r²SCAN run on hexagonal NbSi2C3 (space group #186) finished: volume = 11.6 Å^3/atom
optB88-vdW run on rhombohedral CdNS3 (space group #148) finished: calculated E_gap = 0.00 eV